First-principles data

Task: estimate the PBE result for Fe2Te3S [Pm] (remark: doubtful: it includes the strain energy of another functional's geometry).
Answer: energy relative to the composition-weighted average of FeTe2 and FeS2 in their Pnnm forms 86.40 meV/atom